Computed values

Ba$_4$PtP (barium platinum phosphide) in P2/m; HSE06 hybrid DFT; bulk elastic modulus: 14 GPa
InGa$_5$P$_6$ (indium gallium phosphide) in R3; PET-MAD-S 1.6 (machine-learned potential); heat of formation: -0.48 eV/atom
wurtzite AlN, +3% shear deformation between [1-100] and [11-20]; GGA-PBEsol; energy difference ΔE with respect to the unstrained lattice: 3.569 meV atom⁻¹; tangential stress: 3.637 GPa
CdGaSbSe in R3m; MACE-MPA-0 (machine-learned potential); volume: 29.8 Å³ per atom
AuYTe$_2$ (gold yttrium telluride) in R3m, at the lattice parameters of AgYTe$_2$; r²SCAN+D3(BJ) (remark: without LO-TO splitting); ω$_{max}$(Γ): 219 cm⁻¹
CaIr$_2$BP in I4mm; r2SCAN meta-GGA; density of states within about 0.2 eV of the Fermi energy: 0.235 states/eV per atom; intraband plasma frequency ω$_p$ (isotropic average): 4.112 eV; Drude plasma frequency for light polarized in the basal plane: 3.845 eV; Drude plasma frequency for light polarized along c: 4.599 eV; direction-averaged ρλ: 19.42 10⁻¹⁶ Ω m²; ρλ figure of merit for basal-plane transport: 20.99 10⁻¹⁶ Ω m²
MgCd3Te3S in Cm; evGW@r²SCAN; calculated band gap: 2.28 eV
CsRbS (cesium rubidium sulfide) in P6$_3$/mmc; GGA-PBEsol (remark: without LO-TO splitting); ω$_{max}$(Γ): 163 cm⁻¹